Simulation summary

compound; case; method; remark; result
one Cd atom on defect-free freestanding single-layer 1H-WSe2; landing site, 81 atoms in the sheet supercell; r2SCAN+rVV10; -; "top filled electronic level, measured from the vacuum level on the side where the atom sits -5.38 eV; LUMO level, with the atom-side vacuum level as zero -3.68 eV"
Be-doped, O-deficient tetragonal HfO2 (P42/nmc) with Be on 3.12% of cation sites and compensating vacancies on 1.56% of O sites; polar-phase (001) in-plane lattice, ε∥ = -2%, this phase in its lowest-energy epitaxial orientation, single quasirandom Hf31BeO63 supercell; LDA; "the same calculation in r2SCAN+rVV10 missed its lab check; the tetragonal cell is distorted, and is tetragonal only on average"; "tr(ε^S)/3 (static, relative) 31.5; out-of-plane static dielectric constant (constant strain, c axis in plane) 38.3; lowest principal low-frequency permittivity at constant strain, electronic plus ionic 19.1; intermediate principal component of the static permittivity tensor (clamped) 33.9; highest principal static relative permittivity at constant strain 41.5"